First-principles data

Q: What does RPBE give for interstitial H at the (11-22) twin boundary in TaN with the WC structure (one solute atom per 0.84 nm²) (remark: not checked against measurements)?
A: The change in ideal work of separation per segregant atom, Rice-Wang thermodynamic model, segregant at its most favourable site on either fracture surface (negative if embrittling) is -0.63 eV.

Task: estimate the r²SCAN+rVV10 result for a 6-atom Sb cluster on bare MgO(100) (lowest form found, unreacted with the surface) (remark: this method missed its lab check).
Answer: per-atom dissociation energy of the supported cluster into isolated adatoms 1.71 eV, dissociation energy for loss of one atom as an isolated adatom 2.18 eV, mean adsorption energy per atom relative to free atoms (positive = exothermic) 2.39 eV, dissociation energy into adsorbed 4-atom and 2-atom clusters 1.01 eV and dissociation energy into adsorbed 3-atom and 3-atom clusters 1.53 eV

Task: estimate the r²SCAN on HSE06 geometries result for a silicon-for-arsenic substitution complexed with a zinc-for-gallium substitution in gallium arsenide (charge -1, spin 1/2, about C3v symmetry, nucleus: Zn with 3 As at 2.43 Å and 1 Si at 2.55 Å, part of the defect, 2.55 Å from the atom with the most spin).
Answer: zinc-67 nuclear quadrupole coupling constant (NQCC) 16.1 MHz and spin-up minus spin-down electron count in the atom's Voronoi cell 0.128 electrons

Task: estimate the r²SCAN ΔSCF on r²SCAN+rVV10 geometries result for a surface O atom (bonded to O and 2 Hf; level with the adsorbate-free surface's top heavy atom; one of 2 alike) beside reacted F2 (split into 2 × F (on Hf)) on bare monoclinic-phase HfO2 (001) substrate (coverage 0.95 per nm²) (remark: its lab check passed, but had no case like this; the surface is metastable, as it has a lower form; other products may be lower; less sure, as electrons probably drifted into a level that the hole pulls down).
Answer: O 1s core ionization energy (relative to the vacuum level of the surface with no adsorbate, calibrated using one experimental peak) 537.78 eV, EB(O 1s) − EB(substrate O 1s) 1.73 eV and ΔBE_final(O 1s) vs. substrate peak 0.37 eV

Task: estimate the DFT-r2SCAN result for mode I cleavage on (100) in hafnium carbide [Fm-3m, no. 225] (cut between atomic planes 2.32 Å apart, with Hf and C outermost on both sides).
Answer: dangling-bond density of the as-cut surface 18.6 per nm² and longitudinal elastic constant normal to the plane 534 GPa

Q: What does r²SCAN on HSE06 geometries give for a nickel-for-aluminum substitution in sapphire (alumina) (charge 0, spin 1/2, about C1 symmetry, nucleus: O with 3 Al at 1.84 to 1.96 Å and 1 Ni at 2.01 Å, 2.01 Å from the atom with the most spin)?
A: The ¹⁷O CQ is 2.58 MHz and the spin-up minus spin-down electron count in the atom's Voronoi cell is 0.071 electrons.

Q: What does DFT-HSE06 give for N_O with an additional H near the a-SiO2/a-InGaZnO4 interface, model 2 (6.4 Å into the amorphous InGaZnO4 from interface 1) (remark: one site in one model; the defect moves or rebonds away from this site; its depth differs with its charge)?
A: The net spin magnetic moment in charge state +4 is 0.00 μ_B.

Q: What does ωB97M-V/SMD//B3LYP-D4 give for the AlCl2(H2O)-NHAl(OH)2(H2O) cluster model of AlN at the second transition state of Al–N cleavage by F⁻(aq) (3 further explicit waters, etchant at 1 mol/L, a path on which the metal first binds the new group; at this point: Al-N breaks)?
A: The Wiberg bond index of the Al–N bond to the leaving group is 0.09, the central Al atomic charge (IAO) is 1.26 e and the intrinsic atomic orbital (IAO) charge of the departing nitrogen is -1.08 e.

Task: estimate the transition-state theory on RPBE//r²SCAN+rVV10 result for the etch step (*Ge)2(*GeH)Ge• + CH3Cl(g) → (*Ge)2(*GeH)GeCl + CH3(g) (the dangling bond taking Cl from CH3Cl) on Ge(100)(2×1) with two H atoms per dimer (one on each Ge) (1.28 nm² cell) (remark: r2SCAN+rVV10 missed its lab check on barriers; semilocal DFT tends to lower or remove radicals' barriers).
Answer: log₁₀ of the barrier-crossing rate (s⁻¹ per free site) from the gas phase at 25 °C and 1 Torr -5.4, log₁₀ of the barrier-crossing rate (s⁻¹ per free site) from the gas phase at 250 °C and 1 Torr -1.5 and log₁₀ of the barrier-crossing rate (s⁻¹ per free site) from the gas phase at 600 °C and 1 Torr 0.9

Q: What does harmonic transition-state theory on rev-vdW-DF2 give for H2(ads) → 2 H(ads) on Rh(211) with 5.6 preadsorbed Cl atoms per nm² (1.07 nm² cell) (remark: this method missed its lab check on clean surfaces' barriers)?
A: The log10 of the forward rate coefficient in s⁻¹ at 200 °C is 13.0, the log10 of the forward rate coefficient in s⁻¹ at 300 °C is 13.1, the log10 of the forward rate coefficient in s⁻¹ at 400 °C is 13.1, the log10 of the reverse reaction rate per site in s⁻¹ at unit coverages and 300 °C is 9.1 and the log₁₀ of the reaction probability per gas-surface collision at 300 °C, without blocking by the layer is -0.1.

Q: What does harmonic transition-state theory on RPBE//rev-vdW-DF2 give for MoCl4* + SiI3* → MoCl3* + SiClI3* on Mo/Si-terminated t-MoSi2(110)?
A: The log10 of the site-normalized forward rate constant in s⁻¹ at unit coverages, 200 °C is -1.3, the log10 of the site-normalized forward rate constant in s⁻¹ at unit coverages, 300 °C is 1.2, the log10 of the site-normalized forward rate constant in s⁻¹ at unit coverages, 400 °C is 3.0 and the log10 of the reverse reaction rate per site in s⁻¹ at unit coverages and 300 °C is 7.4.

Q: What does DFT-r2SCAN give for polar orthorhombic HfO2 (space group Pca2_1) with 3.12% of the cations replaced by Y and 1.56% of the anions replaced by H (stress-free, one quasi-random Hf31YO63H cell) (remark: not checked against measurements)?
A: The a lattice parameter is 5.251 Å, the lattice parameter b is 5.037 Å and the lattice parameter c is 5.069 Å.

Task: estimate the DFT-HSE06 result for a molybdenum-for-titanium substitution in tetragonal strontium titanate [I4/mcm, no. 140] (charge 0, spin 1, about C4h symmetry, nucleus: Ti with 6 O at 1.88 to 1.99 Å, 3.9 Å from the atom with the most spin, mean of 2 alike) (remark: hardly checked against measurements for such a metal; much of the isotropic part may be the PAW potential's error; some of the distortion may be the host's own; the orbital term is left out, and may be large).
Answer: ⁴⁷Ti hyperfine matrix eigenvalue with the smallest absolute value 1.54 MHz, ⁴⁷Ti principal hyperfine coupling constant (intermediate in magnitude) 2.29 MHz, ⁴⁷Ti principal hyperfine coupling constant (largest in magnitude) 2.29 MHz and core contribution to A_iso(⁴⁷Ti) 1.84 MHz

Q: What does r²SCAN+rVV10 give for a Ga atom (bonded to 3 C, and to O of the surface) of intact adsorbed GaEt3 on β-Si3N4(0001) with 6.0 OH and 6.0 NH per nm² (coverage 0.67 per nm²) (remark: the surface is metastable, as it has a lower form)?
A: The shortest Ga–C bond is 1.97 Å, the length of the longest gallium–carbon bond is 1.99 Å, the bond length between adsorbate Ga and surface O is 2.28 Å and the z − z(top heavy atom of the adsorbate-free surface) is 2.3 Å.

Q: What does DD-RSH-CAM give for a manganese-for-scandium substitution in cubic scandium oxide (on the 8a site with 6 O neighbours at a mean 2.12 Å) (remark: this charge state isn't settled)?
A: The nearest-neighbour Mn–O distance, charge state -1 is 2.21 Å and the manganese displacement from the lattice site in the -1 charge state is 0.00 Å.

Q: What does LAK on r²SCAN geometries give for an O atom (neighbours Ga at 1.84 Å (which has 4 O), In at 2.03 Å (6 O), In at 2.08 Å (5 O); 2.5 Å from the defect) at interstitial H (charge -1; as H on metal; nearest metals In at 1.8 Å, In at 2.2 Å, In at 2.5 Å, Ga at 3.0 Å and Ga at 3.2 Å) in non-crystalline In-Ga oxide of metal composition In:Ga = 1:1 (remark: such values missed their lab check; a learned potential made the glass; usually not the lowest form at this charge)?
A: The NQCC C_Q for ¹⁷O is 3.38 MHz and the quadrupole asymmetry parameter η is 0.67.

Task: estimate the PBE0-D3(BJ)//ωB97X-D3(BJ) result for the reactant complex of the gas-phase abstraction Sc(Me-amd)3 + H → Sc(CH3NC(CH2)NCH3)(Me-amd)2 + H2 (doublet; Me-amd: N,N'-dimethylacetamidinate) (remark: not checked against measurements).
Answer: relative enthalpy ΔH at 298 K (isolated reactants taken as zero) -4.3 kJ/mol

Task: estimate the DFT-r2SCAN result for a nitrogen-for-carbon substitution complexed with a carbon vacancy defect in beta-silicon carbide (3C polytype, charge -1, Cs symmetry, atom: the defect's N, with 3 Si as neighbours).
Answer: on-site IFC along the stiffest principal axis (rest of the lattice fixed) 26.3 eV/Å², intermediate principal value of the onsite force-constant tensor Φii (all other atoms clamped) 25.8 eV/Å² and minimum principal value of the onsite force-constant tensor Φii (all other atoms clamped) 10.7 eV/Å²

Q: What does LC-ωPBE-D3(BJ)/SMD//B3LYP-D4 with no outer waters give for the displacement of one H2O from [Zn(C2H3O2)2(H2O)4] by C2H3O2⁻ to yield [Zn(C2H3O2)3(H2O)3]⁻ in water (ligand, in any protonation state: acetate) (remark: the same calculation in ωB97M-V/SMD missed its lab check; the method's mean absolute error on like measurements is 10.4 log units)?
A: The log₁₀ K_bind (25 °C) is 3.1.

Q: What does PBEsol ΔSCF on r²SCAN+rVV10 geometries give for a surface Al atom (bonded to 3 N, and to Co of the adsorbate; level with the adsorbate-free surface's top heavy atom) beside intact adsorbed CoCp(CO)2 on bare AlN(10-10) (coverage 1.08 per nm²) (remark: its lab check passed, but had no case like this; its calibration, in a metal, may not carry over)?
A: The Al 2p3/2 core ionization energy (relative to the vacuum level of the surface with no adsorbate, calibrated using one experimental peak) is 77.77 eV.

Q: What does HSE06 ΔSCF on r²SCAN geometries give for an O atom (neighbours Ga at 1.93 Å (which has 5 O), Zn at 1.97 Å (4 O), Ga at 1.98 Å (4 O), Zn at 2.08 Å (4 O); 2.44 Å from the defect) at interstitial H (charge -1; as H on metal; nearest metals Zn at 1.7 Å, Ga at 1.7 Å, Ga at 2.8 Å, Ga at 3.0 Å and Ga at 3.4 Å) in amorphous Ga-Zn oxide (Ga:Zn = 2:1) (remark: not checked against measurements; a learned potential made the glass; usually not the lowest form at this charge; without the cell's charged background, about 0.2 eV higher per unit of positive charge)?
A: The O 1s binding energy relative to the average for oxygen in the defect-free film is -0.15 eV.

Q: What does RPBE//rev-vdW-DF2 give for SiH2I2(ads) → SiHI2(ads) + H(ads) on Si-terminated CoSi2(111), CO-precovered at 3.6 nm⁻² (1.12 nm² cell) (remark: the reactant is unbound in this method, so this means little)?
A: The activation barrier relative to the adsorbed reactant is 0.71 eV.

Task: estimate the optB88-vdW//rev-vdW-DF2 result for conversion of surface-bound cyclo[C(CH2CH)CHCHCHCH] to cyclo[C(CH2C)CHCHCHCH] by O adatoms, with OH* as co-product, on Ir(100) (remark: not checked against measurements).
Answer: ΔE_rxn (species adsorbed separately) -0.14 eV

Q: What does RPBE//rev-vdW-DF2 give for atomic I adsorbed on Ru(0001) precovered with 1.3 dmbd per nm² (1.59 nm² cell, dmbd: 2,3-dimethylbutadiene) (remark: the same calculation in rev-vdW-DF2 missed its lab check on clean surfaces)?
A: The adsorption energy E_ads (negative = bound) is -2.80 eV.

Task: estimate the r²SCAN+rVV10 result for Hf0.5Zr0.5O2 in the tetragonal P42/nmc structure with Y replacing 12.5% of the cations and F replacing 6.25% of the anions (stress-free, one quasi-random Hf14Zr14Y4O60F4 cell) (remark: the tetragonal cell is distorted, and is tetragonal only on average).
Answer: density ρ 7.878 g cm⁻³

Q: What does transition-state theory on PBEsol with r²SCAN+rVV10's prefactor give for an isolated W adatom on Ta(110) under 1.5% biaxial tensile strain (remark: not checked against measurements)?
A: The k_hop per path along the easiest direction (T = 25 °C) is 0.0072 s⁻¹, the k_hop per path along the easiest direction (T = 100 °C) is 5.9 s⁻¹, the k_hop per path along the easiest direction (T = 250 °C) is 12000 s⁻¹ and the k_hop per path along the easiest direction (T = 400 °C) is 860000 s⁻¹.

Q: What does PBE0-D3(BJ)//ωB97X-D3(BJ) give for the gas-phase dissociative ionization e⁻ + W(CO)5(py) → W(CO)5 + pyridine⁺ + 2 e⁻ (py: pyridine) (remark: not checked against measurements)?
A: The thermochemical reaction threshold ΔE(0 K) is 10.60 eV.

Task: estimate the DFT-r2SCAN result for an O atom (bonded to 2 In and 2 Zn; 3.42 Å from the defect) at an O vacancy with one H 3.3 Å away (charge -1; as H on metal; the missing O was bonded to 2 In and 2 Zn; the metals nearest to the vacant site are In at 1.6 Å, Zn at 1.8 Å, Zn at 2.0 Å, Zn at 2.3 Å and Zn at 3.6 Å) in a-InGaZnO (In:Ga:Zn = 5:1:6) (remark: not checked against measurements; a learned potential made the glass; it may ionize in a larger cell; metals trap two of the electrons, and in HSE06 such forms are almost never as stable as charge +1; without the cell's charged background, about 0.2 eV higher per unit of positive charge; with the core hole its sign may differ).
Answer: O 1s binding energy shift without final-state effects, relative to the O average in the defect-free film 0.68 eV and initial-state chemical shift of the O 1s XPS binding energy from the same atom's defect-free value 0.27 eV

Task: estimate the DFT-r2SCAN result for an In atom (neighbours O at 2.06, 2.13, 2.17, 2.22 and 2.24 Å; H at 2.27 Å; nearest metal Ga at 3.18 Å; 2.27 Å from the defect) at an O vacancy holding one H (charge 0; as H on metal; the missing O was bonded to 3 Ga; nearest metals Ga at 1.6 Å, Ga at 1.9 Å, Ga at 2.3 Å, In at 3.3 Å and In at 3.7 Å) in non-crystalline In-Ga oxide of metal composition In:Ga = 1:2 (remark: a learned potential made the glass; it may ionize in a larger cell; this form is never the stable one in HSE06).
Answer: spin-up minus spin-down s-electron count in the atomic PAW sphere 0.007 electrons, l = 1 projected spin population in the atom's PAW augmentation sphere 0.008 electrons and l = 2 spin population in the atom's PAW augmentation sphere 0.004 electrons

Task: estimate the DD-PBE0 on r²SCAN geometries result for an extra Ga atom in amorphous Al3O3N (charge 0, mean over cells' lowest sites) (remark: not checked against measurements; a learned potential made the glass; charge or spin leaves the guest in some cells; an electronic state is unsure).
Answer: formation energy with μ_Ga set to the energy of an isolated Ga atom 0.49 eV

Task: estimate the DD-PBE0 on HSE06 geometries result for the nitrogen–vacancy centre in carbon [Fd-3m, no. 227] (charge 0, spin 1/2, about Cs symmetry, nucleus: C with 4 C at 1.54 to 1.57 Å, 4.4 Å from the atom with the most spin, mean of 2 alike) (remark: may be spin-contaminated).
Answer: isotropic HFCC for ¹³C -23.2 MHz, anisotropic ¹³C HFC A_aniso (A∥ = A_iso + 2A_aniso) -3.65 MHz and spin-up minus spin-down electron count in the atom's Voronoi cell -0.029 electrons

Q: What does DFT-PBEsol give for the band of the O-H stretch of OH bonded to Si (2 modes per cell) at the reacting site before the step O-H* + SiMe3(OMe) → O-SiMe2(OMe)* + CH4 on amorphous SiO2 with a surface OH density of 4.1 nm⁻² (1.5 nm² cell) (remark: such values missed their lab check in r2SCAN+rVV10; one small patch, and a learned potential made the glass)?
A: The harmonic freq. (intensity-weighted avg.) is 3740 cm-1.